Computed values

Crystal; Space group; Case; Method; Result
SbP8; C2/m; -; r2SCAN+rVV10; "theoretical density 3.17 g/cm3; formation energy ΔE_cp relative to the most competing phases 21 meV per atom; cohesion energy 3.44 eV per atom; density of states at the Fermi level 0.06 per eV per atom"
Ga8C3N4; R-3m; -; r2SCAN; magnetization M 0.00 μB/atom
CuZn23O24; Cmmm; (011) surface plane; r2SCAN; surface energy γ 0.91 J m-2
CuCdAlS3; Cm; -; HSE06; "calculated smallest valence-to-conduction band separation at the same k-point 1.93 eV; calculated energy gap including spin-orbit interaction 1.93 eV"
Mn3Co3Ga2; Pmmm; -; r2SCAN; minimum swap energy ΔE_swap over pairs of unlike atoms -0.02 eV
YInTiO5; Pnma; -; HSE06; atomic volume 12.8 Å³ per atom
Sr2Ca5Cd2Se3S6; P-3m1; -; r2SCAN+rVV10; calculated E_gap 1.71 eV
ordered Ga0.5Al0.5O; R-3m; (0001) surface plane; r2SCAN; work function φ 4.24 eV
ZnSiN2; P-4m2; -; HSE06; calculated smallest valence-to-conduction band separation at the same k-point 4.13 eV
Mo2FeAl3; R-3m; -; r2SCAN; "maximum atomic magnetic moment μ_max 2.00 Bohr magnetons; magnetisation μ_0M 0.23 T; absolute DOS spin polarization at E_F 23 %; energy change from FM to the most stable non-FM ordering 20 meV per magnetic atom"
Sc2Hf5Nb3C10; C2/m; -; r2SCAN; magnetization M 0.00 μB/atom
ZnBe3Te4; I-42m; -; r2SCAN+rVV10; "shear elastic modulus 37 GPa; E 92 GPa"